Computed values

We ran r2SCAN+rVV10 on triclinic Cl8 Hg1 Tc1 Tl2 (space group #2) and found that its absolute local spin moment on Tc including SOC is 2.01 μ_B.